Computed values

ωB97X-D3(BJ) predicts that the reactant complex of the gas-phase insertion WO2Cl2 + GeH2 → WO2(GeH2Cl)Cl (singlet) has a W–Cl distance (bond broken in the reaction) of 2.30 angstrom, a Mayer bond index of the W-Cl bond that the reaction cleaves of 1.07, a W–Ge distance (bond formed in the reaction) of 2.91 angstrom, a Mayer bond order of the W–Ge bond formed in the reaction of 0.27, a Ge–Cl distance (bond formed in the reaction) of 4.18 angstrom and a Mayer bond order of the Ge–Cl bond formed in the reaction of 0.00.